Computed values

r²SCAN+rVV10 with HSE06 band edges predicts that P-31m CaSb2O6(10-11) on I41/a SrMoO4(101) has a hole barrier from CaSb₂O₆ into SrMoO₄ of -0.664 eV and an electron barrier from SrMoO₄ into CaSb₂O₆ of -1.04 eV.

r²SCAN+rVV10 with HSE06 band edges predicts that magnesium bromide (0001) (P3̄m1) grown on sodium yttrium sulfide (101̄4) (R3̄m), lattice match 4 has a hole barrier from MgBr₂ into NaYS₂ of -2.37 eV and an electron barrier from NaYS₂ into MgBr₂ of -0.0905 eV.

r²SCAN+rVV10 with HSE06 band edges gives scandium aluminate (001) (Pnma) grown on Y₃GaO₆ (110) (Cmc2₁) a hole barrier from ScAlO₃ into Y₃GaO₆ of 0.169 eV and an electron barrier from Y₃GaO₆ into ScAlO₃ of 1.27 eV.

r²SCAN+rVV10 with HSE06 band edges predicts that barium hydride chloride (001) (P4/nmm) grown on titanium dioxide (100) (P4₂/mnm) has a hole barrier from BaHCl into TiO₂ of 1.20 eV and an electron barrier from TiO₂ into BaHCl of 2.26 eV.

r²SCAN+rVV10 with HSE06 band edges gives magnesium orthosilicate (010) (Pnma) grown on scandium niobate (010) (P2/c) a hole barrier from Mg₂SiO₄ into ScNbO₄ of 0.170 eV and an electron barrier from ScNbO₄ into Mg₂SiO₄ of 1.82 eV.

r²SCAN+rVV10 with HSE06 band edges gives Pnma YAlO3(001) on Pnma GeSe(001) a hole barrier from YAlO₃ into GeSe of -2.79 eV and an electron barrier from GeSe into YAlO₃ of 3.24 eV.

r²SCAN+rVV10 with HSE06 band edges predicts that LiC (101) (Immm) grown on 4H silicon carbide (101̄0) has a hole barrier from LiC into SiC of -2.07 eV and an electron barrier from SiC into LiC of -0.564 eV.

r²SCAN+rVV10 with HSE06 band edges predicts that strontium titanate (110) (Pm3̄m) grown on lanthanum tantalate (100) (P2₁/c) has a hole barrier from SrTiO₃ into LaTaO₄ of 0.110 eV and an electron barrier from LaTaO₄ into SrTiO₃ of -1.55 eV.

r²SCAN+rVV10 with HSE06 band edges predicts that neodymium nitride (100) (Fm3̄m) grown on molybdenum ditelluride (0001) (P6₃/mmc) (remark: 4f levels left out) has a hole barrier from NdN into MoTe₂ of 0.775 eV and an electron barrier from MoTe₂ into NdN of 0.0621 eV.

r²SCAN+rVV10 with HSE06 band edges predicts that thallium hexachloroplatinate (111) (Fm3̄m) grown on silicon (111) (Fd3̄m) has a hole barrier from Tl₂PtCl₆ into Si of -0.939 eV and an electron barrier from Si into Tl₂PtCl₆ of 0.506 eV.

r²SCAN+rVV10 with HSE06 band edges gives thallium indium diselenide (100) (I4/mcm) grown on KNdTe₂ (0001) (R3̄m) (remark: 4f levels left out) a hole barrier from TlInSe₂ into KNdTe₂ of -1.45 eV and an electron barrier from KNdTe₂ into TlInSe₂ of -2.09 eV.

r²SCAN+rVV10 with HSE06 band edges gives lanthanum aluminate (110) (Pm3̄m) grown on copper aluminum diselenide (110) (I4̄2d) a hole barrier from LaAlO₃ into CuAlSe₂ of -3.11 eV and an electron barrier from CuAlSe₂ into LaAlO₃ of -0.553 eV.

r²SCAN+rVV10 with HSE06 band edges gives Ag₂BaSnSe₄ (001) (I222) grown on barium hexafluorotitanate (101̄0) (R3̄m) a hole barrier from Ag₂BaSnSe₄ into BaTiF₆ of 5.89 eV and an electron barrier from BaTiF₆ into Ag₂BaSnSe₄ of 0.124 eV.

r²SCAN+rVV10 with HSE06 band edges predicts that BaTiSi₃O₉ (0001) (P6̄c2) grown on InGaO₃ (101̄0) (P6₃/mmc), lattice match 2 has a hole barrier from BaTiSi₃O₉ into InGaO₃ of 0.137 eV and an electron barrier from InGaO₃ into BaTiSi₃O₉ of 1.91 eV.

r²SCAN+rVV10 with HSE06 band edges predicts that LSO (201̄) (C2/c) grown on tin monosulfide (100) (Pnma) has a hole barrier from Lu₂SiO₅ into SnS of -2.75 eV and an electron barrier from SnS into Lu₂SiO₅ of 2.54 eV.

r²SCAN+rVV10 with HSE06 band edges predicts that CsCuO (110) (Cmcm) grown on barium hydride chloride (001) (P4/nmm), lattice match 2 has a hole barrier from CsCuO into BaHCl of 3.61 eV and an electron barrier from BaHCl into CsCuO of 1.37 eV.

r²SCAN+rVV10 with HSE06 band edges gives silver indium selenide (110) (I4̄2d) grown on zinc telluride (110) (F4̄3m) a hole barrier from AgInSe₂ into ZnTe of -0.361 eV and an electron barrier from ZnTe into AgInSe₂ of -1.51 eV.

r²SCAN+rVV10 with HSE06 band edges gives barium magnesium tungstate (110) (Fm3̄m) grown on copper gallium sulfide (101) (I4̄2d) a hole barrier from Ba₂MgWO₆ into CuGaS₂ of -3.02 eV and an electron barrier from CuGaS₂ into Ba₂MgWO₆ of -0.912 eV.

r²SCAN+rVV10 with HSE06 band edges predicts that F-43m BN(110) on Fd-3m Ge(111), fit 3 has a hole barrier from BN into Ge of -2.82 eV and an electron barrier from Ge into BN of 2.30 eV.

r²SCAN+rVV10 with HSE06 band edges predicts that dysprosium oxide (110) (Ia3̄) grown on InGaAs₂ (100) (P4̄m2) [zincblende (110)], lattice match 2 (remark: 4f levels left out) has a hole barrier from Dy₂O₃ into InGaAs₂ of -2.77 eV and an electron barrier from InGaAs₂ into Dy₂O₃ of 2.17 eV.

r²SCAN+rVV10 with HSE06 band edges predicts that antimony selenide (101) (Pnma) grown on RbLuSe₂ (101̄1) (R3̄m) has a hole barrier from Sb₂Se₃ into RbLuSe₂ of -0.337 eV and an electron barrier from RbLuSe₂ into Sb₂Se₃ of -1.65 eV.

r²SCAN+rVV10 with HSE06 band edges predicts that I-42d CuGaSe2(101) on F-43m BeS(110) has a hole barrier from CuGaSe₂ into BeS of 1.65 eV and an electron barrier from BeS into CuGaSe₂ of -1.07 eV.

r²SCAN+rVV10 with HSE06 band edges gives strontium bismuth tantalate (100) (Cmc2₁) grown on potassium tantalate (100) (Pm3̄m) a hole barrier from SrBi₂Ta₂O₉ into KTaO₃ of -0.690 eV and an electron barrier from KTaO₃ into SrBi₂Ta₂O₉ of -0.384 eV.

r²SCAN+rVV10 with HSE06 band edges gives germanium telluride (100) (Fm3̄m) grown on tungsten diselenide (0001) (P6₃/mmc), lattice match 2 a hole barrier from GeTe into WSe₂ of 0.795 eV and an electron barrier from WSe₂ into GeTe of -0.339 eV.

r²SCAN+rVV10 with HSE06 band edges predicts that Ba₂HfS₄ (001) (I4/mmm) grown on ferric oxide (101̄1) (R3̄c) has a hole barrier from Ba₂HfS₄ into Fe₂O₃ of 0.622 eV and an electron barrier from Fe₂O₃ into Ba₂HfS₄ of -1.20 eV.

r²SCAN+rVV10 with HSE06 band edges predicts that Ia-3 Mg3P2(110) on F-43m ZnSe(110) has a hole barrier from Mg₃P₂ into ZnSe of 0.0490 eV and an electron barrier from ZnSe into Mg₃P₂ of -0.0614 eV.

r²SCAN+rVV10 with HSE06 band edges predicts that hafnium triselenide (001) (P2₁/m) grown on cuprous oxide (110) (Pn3̄m) has a hole barrier from HfSe₃ into Cu₂O of 0.00193 eV and an electron barrier from Cu₂O into HfSe₃ of -1.12 eV.

r²SCAN+rVV10 with HSE06 band edges predicts that NaErS₂ (0001) (R3̄m) grown on RbErO₂ (101̄4) (R3̄m) (remark: 4f levels left out) has a hole barrier from NaErS₂ into RbErO₂ of 0.737 eV and an electron barrier from RbErO₂ into NaErS₂ of -1.21 eV.

r²SCAN+rVV10 with HSE06 band edges gives cadmium telluride (111)A (F4̄3m) grown on alumina (0001) (R3̄c), lattice match 3 a hole barrier from CdTe into Al₂O₃ of 2.11 eV and an electron barrier from Al₂O₃ into CdTe of -4.79 eV.

r²SCAN+rVV10 with HSE06 band edges predicts that barium hydride chloride (001) (P4/nmm) grown on germanium telluride (112̄0) (R3m) has a hole barrier from BaHCl into GeTe of -1.47 eV and an electron barrier from GeTe into BaHCl of 2.26 eV.

r²SCAN+rVV10 with HSE06 band edges gives bismuth selenide (0001) (R3̄m) grown on nickel titanate (0001) (R3̄) a hole barrier from Bi₂Se₃ into NiTiO₃ of 0.642 eV and an electron barrier from NiTiO₃ into Bi₂Se₃ of -3.30 eV.

r²SCAN+rVV10 with HSE06 band edges gives Fm-3m SnTe(100) on Pnna GeAsSe(001) a hole barrier from SnTe into GeAsSe of 1.85 eV and an electron barrier from GeAsSe into SnTe of -0.175 eV.